First-principles data

Crystal & Space group & System & Method & Result & measured \\
\hline
Ag2CdSiSe3S & Cm & N on Se's site & the study of a defect in HSE06 (with r2SCAN+rVV10's lattice and size correction) & defect's acceptor level by HSE06, above the valence-band top 0.24 eV; defect's deepest level by HSE06, from the nearer band edge 0.24 eV & - \\
MoTiB & Cmcm & - & r2SCAN+rVV10 & shear modulus 136 GPa; Young's modulus 343 GPa & - \\
Fe2ThGe2 & I4/mmm & non-spin-polarized & r2SCAN & formation energy -0.29 eV/atom & - \\
HfLaSbO6 & P312 & - & HSE06 & formation energy -2.80 eV/atom & - \\
Ni4V4NbP4 & I4/m & (231) face & r2SCAN & adsorption energy of O by r2SCAN -2.04 eV; adsorption energy of C by r2SCAN 1.29 eV; adsorption energy of C less that of O by r2SCAN 3.34 eV & - \\
MnCoAl2 & P4/mmm & (102) surface & BEEF-vdW, on RPBE's structures & adsorption energy of H by BEEF-vdW -0.49 eV; adsorption energy of S by BEEF-vdW -2.12 eV; adsorption energy of H less that of S by BEEF-vdW 1.63 eV & - \\
LaCu5Ga7 & Imm2 & - & r2SCAN & formation energy -0.27 eV/atom & - \\
Ba3Sb2O & Pbam & (010) surface & r2SCAN+rVV10 & semilocal electron affinity 1.19 eV; semilocal ionisation energy 1.85 eV & - \\
HfZr2N4 & Cmcm & interstitial Cu & r2SCAN & volume that one added Cu atom takes up 7.7 Å³; change of the cell's net moment with one Cu atom added 0.00 μB & - \\
2H-gallium(II) sulfide & - & - & DD-RSH-CAM with spin-orbit coupling & calculated band gap 2.77 eV & band gap = 2.5 eV \\
NiAs-type platinum monobismuthide & - & (10-10) face & RPBE & adsorption energy of H by RPBE -0.32 eV & - \\
WCu8Ag4P3S16 & Cm & - & r2SCAN & formation energy -0.34 eV/atom & - \\